First-principles data

Hf$_2$RuGe$_2$ (P4/mbm), neutral Hf on the Ru site, 30-atom cell by mBEEF → density of electronic states g(E) within roughly 0.4 eV on either side of the Fermi level 0.462 states/eV per atom
WAl$_5$ (P6$_3$22), Ge on the Al site (site 1 of 3), 1 in 40 by r²SCAN → density of electronic states g(E) within roughly 0.4 eV on either side of the Fermi level 0.191 states/eV per atom
FeN$_2$ (iron dinitride) (Pnnm), O on the N site, 1 in 16 by GGA-PBEsol → density of electronic states g(E) within roughly 0.4 eV on either side of the Fermi level 0.764 states/eV per atom
YRh$_7$ (Fm-3m), neutral vacancy on the Rh sublattice (next to 12 Rh), 32-atom cell by MN15-L → density of electronic states g(E) within roughly 0.4 eV on either side of the Fermi level 0.998 states/eV per atom